{"formula": "hexagonal Sb2Te", "sg": "P-3m1, #164", "case": "dilute Bi impurity", "xc": "r2SCAN+rVV10", "remark": "it replaces Sb; with a chemical potential of 0.0 eV for the replaced atom", "ΔH_sol (elemental solute reference) [eV]": -0.30}
{"formula": "huntite CaMg3(CO3)4", "case": "substitutional Li on the Mg site", "xc": "r2SCAN with HSE06 band edges", "acceptor ionization energy (0/−) [eV]": 2.01, "(0/−) defect level below the bottom of the conduction band [eV]": 5.03}